DFT results

With r2SCAN + SOC, we obtain for BiSeI (Pnma) a spin splitting of the valence band of 0.00 meV, a valence-band spin-splitting constant of 0.00 eV Å, a spin splitting of the conduction band of 0.00 meV and a SOC-induced spin-splitting parameter α (conduction band) of 0.00 eV Å.

Calculations on In3NaS5 (#55) with r2SCAN + SOC yield a spin splitting of the valence band of 0.00 meV, a valence-band spin-splitting constant of 0.00 eV Å, a spin splitting of the conduction band of 0.00 meV and a SOC-induced spin-splitting parameter α (conduction band) of 0.00 eV Å.

Calculations on C40H16Br2N8O2 (#5) with r2SCAN + SOC yield a spin splitting of the valence band of 0.00 meV and a spin splitting of the conduction band of 0.00 meV.

Calculations on LiCu2TaSe4 (P-42m) with r2SCAN + SOC yield a spin splitting of the valence band of 0.00 meV, a spin splitting of the conduction band of 29 meV and a SOC-induced spin-splitting parameter α (conduction band) of 0.32 eV Å.

Calculations on potassium silver carbonate (#54) with r2SCAN + SOC yield a spin splitting of the valence band of 0.00 meV, a valence-band spin-splitting constant of 0.00 eV Å, a spin splitting of the conduction band of 0.00 meV and a SOC-induced spin-splitting parameter α (conduction band) of 0.00 eV Å.

With r2SCAN + SOC, we obtain for Cd2SiF8 (#12) a spin splitting of the valence band of 0.00 meV, a valence-band spin-splitting constant of 0.00 eV Å, a spin splitting of the conduction band of 0.00 meV and a SOC-induced spin-splitting parameter α (conduction band) of 0.00 eV Å.

With r2SCAN + SOC, we obtain for AgCeKS3 (#63) a spin splitting of the valence band of 0.00 meV, a valence-band spin-splitting constant of 0.00 eV Å, a spin splitting of the conduction band of 0.00 meV and a SOC-induced spin-splitting parameter α (conduction band) of 0.00 eV Å.

With r2SCAN + SOC, we obtain for Ti3O3N2 (Cmcm) a spin splitting of the valence band of 0.00 meV, a valence-band spin-splitting constant of 0.00 eV Å, a spin splitting of the conduction band of 0.00 meV and a SOC-induced spin-splitting parameter α (conduction band) of 0.00 eV Å.

With r2SCAN + SOC, we obtain for potassium chlorite (#63) a spin splitting of the valence band of 0.00 meV, a valence-band spin-splitting constant of 0.00 eV Å, a spin splitting of the conduction band of 0.00 meV and a SOC-induced spin-splitting parameter α (conduction band) of 0.00 eV Å.

With r2SCAN + SOC, we obtain for C4H11N2O6P (#4) a spin splitting of the valence band of 0.00 meV and a spin splitting of the conduction band of 0.00 meV.

Calculations on Bi3Al2Rb3 (#63) with r2SCAN + SOC yield a spin splitting of the valence band of 0.00 meV, a valence-band spin-splitting constant of 0.00 eV Å, a spin splitting of the conduction band of 0.00 meV and a SOC-induced spin-splitting parameter α (conduction band) of 0.00 eV Å.

With r2SCAN + SOC, we obtain for SnAcKO4 (#107) a spin splitting of the valence band of 150 meV, a spin splitting of the conduction band of 2 meV and a SOC-induced spin-splitting parameter α (conduction band) of 0.14 eV Å.

Calculations on Ba2IClF2 (#99) with r2SCAN + SOC yield a spin splitting of the valence band of 0.00 meV and a spin splitting of the conduction band of 0.00 meV.

Calculations on α-potassium alanate with r2SCAN + SOC yield a spin splitting of the valence band of 0.00 meV, a valence-band spin-splitting constant of 0.00 eV Å, a spin splitting of the conduction band of 0.00 meV and a SOC-induced spin-splitting parameter α (conduction band) of 0.00 eV Å.

Calculations on AsTeS2 (#1) with r2SCAN + SOC yield a spin splitting of the valence band of 47 meV, a spin splitting of the conduction band of 32 meV and a SOC-induced spin-splitting parameter α (conduction band) of 0.83 eV Å.

Calculations on OsK3H7 (#42) with r2SCAN + SOC yield a spin splitting of the valence band of 0.00 meV and a spin splitting of the conduction band of 0.00 meV.

With r2SCAN + SOC, we obtain for Ac2SeS2 (#164) a spin splitting of the valence band of 0.00 meV, a valence-band spin-splitting constant of 0.00 eV Å, a spin splitting of the conduction band of 0.00 meV and a SOC-induced spin-splitting parameter α (conduction band) of 0.00 eV Å.

With r2SCAN + SOC, we obtain for CuGaZrSe3 (Cmcm) a spin splitting of the valence band of 0.00 meV, a valence-band spin-splitting constant of 0.00 eV Å, a spin splitting of the conduction band of 0.00 meV and a SOC-induced spin-splitting parameter α (conduction band) of 0.00 eV Å.

Calculations on Bi3Te4O10Cl5 (C2/m) with r2SCAN + SOC yield a spin splitting of the valence band of 0.00 meV, a valence-band spin-splitting constant of 0.00 eV Å, a spin splitting of the conduction band of 0.00 meV and a SOC-induced spin-splitting parameter α (conduction band) of 0.00 eV Å.

Calculations on LaAgCs2I6 (#164) with r2SCAN + SOC yield a spin splitting of the valence band of 0.00 meV, a valence-band spin-splitting constant of 0.00 eV Å, a spin splitting of the conduction band of 0.00 meV and a SOC-induced spin-splitting parameter α (conduction band) of 0.00 eV Å.

With r2SCAN + SOC, we obtain for Cd3SeS2 (Fdd2) a spin splitting of the valence band of 0.00 meV and a spin splitting of the conduction band of 0.00 meV.

Calculations on BiBaRbO4 (#107) with r2SCAN + SOC yield a spin splitting of the valence band of 3 meV and a spin splitting of the conduction band of 0.00 meV.

Calculations on argyrodite-type Ag7AsS6 with r2SCAN + SOC yield a spin splitting of the valence band of 0.00 meV, a valence-band spin-splitting constant of 0.05 eV Å and a spin splitting of the conduction band of 0.00 meV.

With r2SCAN + SOC, we obtain for palladium sulfite (#12) a spin splitting of the valence band of 0.00 meV, a valence-band spin-splitting constant of 0.00 eV Å, a spin splitting of the conduction band of 0.00 meV and a SOC-induced spin-splitting parameter α (conduction band) of 0.00 eV Å.